Formula  Space group  System  Functional  Remark  Result
Cr₂NiSe₄  #227  -  TPSS  doubtful  calculated Eg 0.00 eV
Ti₄HfS₃Se₇  #156  +2.4% (0001) biaxial strain, out-of-plane dimension fixed  r2SCAN  -  density of states within about 0.4 eV of the Fermi energy 0.184 states/eV per atom
MgBaGe  #216  -  vdW-DF-cx  -  VRH shear modulus G 9.18 GPa; Young's modulus (Voigt–Reuss–Hill average) 25.27 GPa; single-crystal elastic constant C11 72.08 GPa; single-crystal elastic constant C12 14.78 GPa; single-crystal elastic constant C44 3.21 GPa; VRH Poisson's ratio 0.376
RuCo2NiSi8  R3m  -  r2SCAN  -  a 3.776 Å; unit-cell parameter c 38.35 Å; density 5.283 g/cm³; mean nearest-neighbour (NN) spacing 2.295 Å; d_min(Ru–first shell) 2.386 Å; longest Ru–neighbour distance in the first coordination sphere 2.556 Å
TaNbAsN  Pc  -  PBE  -  mean atomic volume 16.6 A^3/atom
D022 Al₃Ti  -  -  PBEsol  -  density of states within about 0.2 eV of the Fermi energy 0.431 states/eV per atom; Fermi velocity averaged over the Fermi surface 4.633 10⁵ m/s
HfSiO₄  #69  -  PBEsol  doubtful  hole eff. mass (directional harmonic avg.) 1.797 m₀
Sn3C3Si2  P3m1  -  PET-OMAD-S (machine-learned potential)  doubtful: it relaxed to a cell whose proportions differ from the given one's by over 8%  mean atomic volume 16.4 A^3/atom